Simulation summary

## Hf1 O2 in Pca2₁, no. 29, tungsten interstitial
hybrid DFT (HSE06) results
remark: a lower state may be missing; spin-orbit coupling matters here, and is left out; less sure for a partly filled d or f shell; the host's gap may be too narrow; this method missed its lab check
trap level Et − Ev (+5/+4): 2.03 eV
trap depth Ec − Et (+5/+4): 4.04 eV
trap level Et − Ev (+2/+1): 3.86 eV
trap depth Ec − Et (+2/+1): 2.22 eV
trap level Et − Ev (+1/0): 4.44 eV
donor ionization energy (+1/0): 1.64 eV

## amorphous InGaZnO_x (In/Ga/Zn molar ratio 1/1/2), Zn atom (bonded to 4 O; 2.62 Å from the defect) at an O vacancy (charge +2; the missing O was bonded to 1 In, 1 Ga and 2 Zn; nearest metals Zn at 2.4 Å, In at 2.4 Å, Zn at 2.6 Å, Ga at 2.8 Å and Ga at 3.6 Å)
DFT (r2SCAN) results
remark: not checked against measurements; a learned potential made the glass; includes a lasting rearrangement of the glass; without the cell's charged background, about 0.2 eV higher per unit of positive charge; with the core hole its sign may differ
initial-state Zn 1s core-level shift (CLS) from the mean Zn binding energy in the defect-free film: 0.88 eV
initial-state ΔBE(Zn 1s) vs. the same atom without the defect: 0.80 eV

## otherwise unpassivated Si(001)-(2×1) with Ge in the topmost layer, reaction PHC(CH3)3* → PC(CH3)3* + H* (decomposition of an adsorbed fragment; the group's H moves to a surface Ge atom that is three or more bonds from its site, and its P atom bonds to a surface Ge atom that is two bonds from its site) at the two atoms of one dimer (Ge-PHC(CH3)3 and Ge-H), 2.36 nm² cell
HSE06-D3(BJ)//r²SCAN+rVV10 results
remark: r2SCAN+rVV10 missed its lab check on barriers
activation energy: 1.47 eV
activation energy of the reverse reaction: 1.21 eV

## an adatom of Te on free-standing monolayer 2H-MoS2
r²SCAN+rVV10 + spin-orbit coupling results
remark: such values missed their lab check
trap level Et − Ev (+1/0): -0.12 eV
donor ionization energy (+1/0): 1.85 eV
defect level ε(+1/0) with respect to the vacuum level: -6.25 eV
acceptor ionization energy (0/−1): 2.19 eV
trap depth Ec − Et (0/−1): -0.46 eV
defect level ε(0/-1) with respect to the vacuum level: -3.94 eV